Calculated properties

MgCl2(10-14), reaction Mg* + 2 Cl* + HNMe2(g) → Mg vacancy + MgCl(NMe2)(g) + HCl(g) at a top Mg atom (originally bonded to 5 Cl), 1.56 nm² cell / rev-vdW-DF2//r2SCAN+rVV10 (remark: r2SCAN+rVV10 missed its lab check on which materials etch) / ΔE_rxn per atom removed (overall reaction): 4.58 eV
native oxide of Co metal (wurtzite CoO(0001) model, 5.7 bridging OH groups per nm²), bis(cyclopentadienyl)ruthenium adsorbed, 1.40 nm² cell / optB88-vdW//r2SCAN+rVV10 (remark: not checked against measurements; this method nearly closes the oxide's gap) / molecular adsorption energy, E(surface + molecule) − E(surface) − E(molecule): -0.77 eV
polar orthorhombic (Pca21) HfO2 with Nd on 6.25% of the cation sites and compensating vacancies on 1.56% of the O sites, stress-free, one quasi-random Hf30Nd2O63 cell, uniform polarization reversal with oxygen crossing the cation planes, through Pbcm / HSE06 on r2SCAN+rVV10 geometries (remark: 4f levels left out) / calculated E_gap (at the transition state): 4.90 eV
non-crystalline In–Ga–Zn oxide with [In]:[Ga]:[Zn] = 10:1:1, O atom (bonded to 4 In; 3.73 Å from the defect) at an O vacancy (charge +2; the missing O was bonded to 3 In; nearest metals In at 2.3 Å, In at 2.3 Å, In at 2.5 Å, In at 3.1 Å and In at 3.2 Å) / r2SCAN (remark: such values missed their lab check; a learned potential made the glass) / C_Q (e²qQ/h) of ¹⁷O: -2.53 MHz / electric field gradient asymmetry parameter: 0.52
SiH4 adsorbed on hydroxylated monoclinic ZrO2(001), with 7.5 bridging OH per nm², coverage 0.93 per nm², intact / ωB97M-V//r2SCAN+rVV10 (remark: not checked against measurements) / electronic adsorption energy ΔE_ads, exothermic negative: -0.36 eV
Mg/Mo co-substituted AlN in the layered hexagonal phase, kept flat, with cation-site fractions of 12.5% and 4.17%, respectively, stress-free, one quasi-random Al40Mg6Mo2N48 cell / r2SCAN+rVV10 / mean Bader charge on Al atoms: 2.52 e / mean Bader charge on Mg atoms: 1.71 e / mean Bader charge on Mo atoms: 2.29 e / mean Bader charge on N atoms: -2.41 e
formation of SiF₂I* and an adsorbed iodine atom from SiF₂I₂* on silicon-terminated C49-type TiSi₂(021) (Miller indices for a < c < b) / harmonic transition-state theory on r2SCAN+rVV10//rev-vdW-DF2 (remark: the same calculation in rev-vdW-DF2 missed its lab check on barriers; a pose with a barely broken bond is lower) / log₁₀(k_−1/s⁻¹), reverse step, per site with θ = 1 for each reacting adsorbate, T = 300 °C: -3.1
gaseous BBr3(py)⁺, doublet, cation of: tribromo(pyridine)boron / ωB97X-D3(BJ) / widest angle at boron between B–Br and B–N bonds: 117 degrees
Si₃H₈* -> SiH₃SiHSiH₃* + H* on δ-Ni₂Si(100) with Ni termination, in the b < a < c setting / rev-vdW-DF2 (remark: this method missed its lab check; an adsorbate has partly split; the barrier may be too low, as DFT didn't follow the whole path; it probably has a faster way to split) / activation energy (Ea) relative to the adsorbed reactant state: 0.49 eV
monoclinic (P21/c) Hf0.5Zr0.5O2 with uncompensated vacancies on 3.12% of the O sites, clamped to the polar phase's (111) plane at +2% biaxial strain, in its own lowest orientation, one quasi-random Hf16Zr16O62 cell / LDA (remark: not checked against measurements) / mean static k value at fixed strain: 20.0 / static ε^S33 in the film frame, long axis at ~55° and twofold axis at ~55° to the film normal, normal within the obtuse monoclinic angle: 20.6 / mean optical dielectric constant: 5.85 / ε_min^S (static, smallest principal value): 17.4 / intermediate principal static κ at fixed strain: 20.8 / maximum principal static dielectric constant, strain-clamped: 21.9
a-SiO₂ with 4.1 surface OH sites per nm², band of the torsion of OH bonded to Si (mixed with the motion of the slab's own bonds; one mode per cell) at the reacting site after the step O-H* + SiMe3Cl → O-SiMe3* + HCl, 1.5 nm² cell / r2SCAN+rVV10 (remark: such values missed their lab check in r2SCAN+rVV10; one small patch, and a learned potential made the glass; the product may have lower forms; less sure, as it couples to atoms that were held) / harmonic frequency: 753 cm-1
O interstitial in amorphous In-Ga-Zn-O (In:Ga:Zn = 4:2:3), at a site where it rests at charge 0 as a peroxide ion, with O bonded to Ga at 1.89 Å, Zn at 2.09 Å, and O bonded to Ga at 2.05 Å, Zn at 2.25 Å, In at 2.40 Å, Fermi level at the conduction band minimum, against ½O2 / DD-PBE0 (remark: a learned potential made the glass; not checked against measurements, and a related check on crystals missed; a single hole may be bound too weakly; one site in one model) / energy of formation for charge state -1: 0.68 eV
Mo(110), with half a layer of O in threefold hollows (2×1), O atom (bonded to C, and to 2 Mo of the surface) of intact adsorbed acetone, coverage 0.89 per nm² / r2SCAN ΔSCF on r2SCAN+rVV10 geometries / Fermi-referenced O 1s XPS binding energy calibrated to a single measured peak: 532.66 eV
the gas-phase dissociative ionization e⁻ + RuH2Cl2 → RuH2Cl + Cl⁺ + 2 e⁻ / r2SCAN-D4//ωB97X-D3(BJ) (remark: not checked against measurements; a species has a lower, rearranged form) / thermodynamic threshold (T = 0 K): 17.08 eV
(111) surface of L1_2 Al₃Li with one O adatom per cell, 111 Å² surface cell / PBEsol + Boltzmann transport (remark: the same calculation in r2SCAN missed its lab check on pure metals) / diffusivity of surface scattering, 1 - p (0 if perfectly specular): 0.690 / one surface's contribution to (ρ − ρ0)d in a thick film: 9.76 μΩ cm nm / diffuse scattering cross section per defect: 0.5 Å² / ρt (defective) − ρt (clean), scaled to an areal defect density of 1 nm⁻²: 0.07 μΩ cm nm
CaPdCd2 (space group Pnma), r2SCAN structure, axes c < a < b / r2SCAN + Boltzmann transport with a constant mean free path (remark: this method missed its lab check; the mean Hall coefficient's sign depends on the scattering that is assumed; the bands' parts of the mean Hall coefficient nearly cancel, so unequal scattering could change even its sign) / ordinary low-field Hall coefficient RH for B ∥ a at 295 K (negative for electrons): -0.304 ×10⁻¹⁰ m³/C / ordinary Hall effect (OHE) coefficient in a weak b-axis magnetic field at 295 K (negative for electrons): -0.503 ×10⁻¹⁰ m³/C / initial slope dρ_H/dB of the ordinary Hall resistivity at 295 K for B ∥ c (negative if electron-like): 4.06 ×10⁻¹⁰ m³/C / directional mean of the ordinary Hall coefficient for ωcτ ≪ 1 at 295 K (RH < 0 for electrons): 1.08 ×10⁻¹⁰ m³/C